Computed values

crystal & functional & remark & result \\
\hline
cuprite-structured Cu$_{2}$O(111)–Be(0001) interface & r2SCAN+rVV10 & this method failed its lab check & separation work 2.84 J m⁻²; adhesion work (no more than twice the surface energy of the metal) 2.84 J m⁻²; Young–Dupré contact angle 65 deg \\
P6$_{3}$/mmc Nb$_{2}$AlC(10$\bar{1}$0) on I4$_{1}$/a NbO$_{2}$(100) & r2SCAN+rVV10 & this method failed a lab check: work of separation & ideal work of separation (W$_{sep}$) 1.42 J m⁻² \\
Cmcm La$_{3}$TaO$_{7}$(110) on C2/c YNbO$_{4}$(22$\bar{1}$) & r2SCAN+rVV10 & - & ideal work of separation (W$_{sep}$) 1.54 J m⁻²; shortest distance across the interface 2.28 Å; dipole-induced potential shift at the interface -1.23 eV \\
F$\bar{4}$3m ZnS(100) on Fm$\bar{3}$m BaSe(100) & r2SCAN+rVV10 & - & ideal work of separation (W$_{sep}$) 0.72 J m⁻²; shortest distance across the interface 2.42 Å; dipole-induced potential shift at the interface 1.58 eV \\
P2$_{1}$/m TaSe$_{3}$(001) on R$\bar{3}$m PdCoO$_{2}$(01$\bar{1}$2) & r2SCAN+rVV10 & - & ideal work of separation (W$_{sep}$) 0.68 J m⁻²; shortest distance across the interface 2.45 Å; contact potential difference 0.68 eV \\
I41/a CaZnF4(101) on P-3m1 Nd2O2Se(01-11) & r2SCAN+rVV10 & - & ideal work of separation (W$_{sep}$) 1.04 J m⁻²; shortest distance across the interface 1.92 Å; dipole-induced potential shift at the interface 0.03 eV \\
I4/mmm TiH$_{2}$(112) on P4/nmm TaMoN(001) & r2SCAN+rVV10 & - & ideal work of separation (W$_{sep}$) 2.50 J m⁻²; shortest distance across the interface 2.02 Å; contact potential difference 0.63 eV \\
Re-terminated rhenium diboride-structured ReB$_{2}$(0001)–Au(001) interface & r2SCAN+rVV10 & - & separation work 3.69 J m⁻²; adhesion work (no more than twice the surface energy of the metal) 2.79 J m⁻²; Young–Dupré contact angle 0 deg; equilibrium interfacial distance d$_{0}$ 2.24 Å \\
Fm$\bar{3}$m Ir(100) on Pnma SrHfO$_{3}$(101) & r2SCAN+rVV10 & this method failed a lab check: work of separation & ideal work of separation (W$_{sep}$) 1.96 J m⁻² \\
Fm$\bar{3}$m NbN(100) on Pm$\bar{3}$m Ni$_{3}$Si(100) & r2SCAN+rVV10 & - & ideal work of separation (W$_{sep}$) 3.34 J m⁻²; shortest distance across the interface 2.05 Å; contact potential difference -1.98 eV \\
Pm$\bar{3}$m ZrRu(100) on Cmcm La$_{3}$TaO$_{7}$(110) & r2SCAN+rVV10 & this method failed a lab check: work of separation & ideal work of separation (W$_{sep}$) 1.65 J m⁻² \\
Ccce AuSn$_{4}$(001) on Pnma Co$_{2}$Si(100) & r2SCAN+rVV10 & - & ideal work of separation (W$_{sep}$) 3.13 J m⁻²; shortest distance across the interface 2.47 Å; contact potential difference 0.26 eV \\
Pnma SrSnO$_{3}$(010) on P4mm BaTiO$_{3}$(100) & r2SCAN+rVV10 & - & ideal work of separation (W$_{sep}$) 3.00 J m⁻²; shortest distance across the interface 1.93 Å; dipole-induced potential shift at the interface -2.69 eV \\
Im-3m Nb(100) on Fm-3m YSb(100) & r2SCAN+rVV10 & - & ideal work of separation (W$_{sep}$) 2.15 J m⁻²; shortest distance across the interface 2.81 Å; contact potential difference -0.38 eV \\
P$\bar{4}$m2 CdZnTe$_{2}$(100) [zincblende (110)] on P4$_{2}$/nmc ZrO$_{2}$(100) & r2SCAN+rVV10 & - & ideal work of separation (W$_{sep}$) 0.53 J m⁻²; shortest distance across the interface 2.30 Å; dipole-induced potential shift at the interface 1.74 eV \\
Fm$\bar{3}$m CaF$_{2}$(111) on R$\bar{3}$c Al$_{6}$Ge$_{5}$(11$\bar{2}$0) & r2SCAN+rVV10 & - & ideal work of separation (W$_{sep}$) 0.61 J m⁻²; shortest distance across the interface 1.78 Å; dipole-induced potential shift at the interface -1.51 eV \\
Pm$\bar{3}$m TiRu(111) on Fm$\bar{3}$m ThN(100) & r2SCAN+rVV10 & - & ideal work of separation (W$_{sep}$) 3.35 J m⁻²; shortest distance across the interface 2.13 Å; contact potential difference 1.85 eV \\
rock salt-structured LiCl(001)–Sb(0001) interface & r2SCAN+rVV10 & this method failed a lab check: a work of adhesion's change between two substrates & separation work 0.23 J m⁻²; adhesion work (no more than twice the surface energy of the metal) 0.23 J m⁻²; Young–Dupré contact angle 104 deg \\
Si$_{3}$N$_{4}$(0001) (β-silicon nitride type)–Pt(111) interface & r2SCAN+rVV10 & this method failed its lab check & separation work 2.44 J m⁻²; adhesion work (no more than twice the surface energy of the metal) 2.44 J m⁻²; Young–Dupré contact angle 81 deg \\
Fm-3m TaN(100) on Pnma Ca2Si(100) & r2SCAN+rVV10 & this method failed a lab check: work of separation & ideal work of separation (W$_{sep}$) 1.03 J m⁻² \\
Pnnm FeP2(101) on Pnma Sb2Se3(100) & r2SCAN+rVV10 & - & ideal work of separation (W$_{sep}$) 0.76 J m⁻²; shortest distance across the interface 2.36 Å; dipole-induced potential shift at the interface 0.45 eV \\
P-4m2 HgCdTe2(001) [zincblende (100)] on Fm-3m Mg2Si(110) & r2SCAN+rVV10 & - & ideal work of separation (W$_{sep}$) 0.76 J m⁻²; shortest distance across the interface 2.64 Å; dipole-induced potential shift at the interface 0.14 eV \\
Bi(0001) on W2B(101) (CuAl2 structure) & r2SCAN+rVV10 & - & separation work 2.02 J m⁻²; adhesion work (no more than twice the surface energy of the metal) 0.62 J m⁻²; Young–Dupré contact angle 0 deg; equilibrium interfacial distance d$_{0}$ 1.77 Å \\
Pmmn Cu$_{3}$Sn(001) on P6/mmm CoSn(10$\bar{1}$0) & r2SCAN+rVV10 & - & ideal work of separation (W$_{sep}$) 2.59 J m⁻²; shortest distance across the interface 2.59 Å; contact potential difference 0.34 eV \\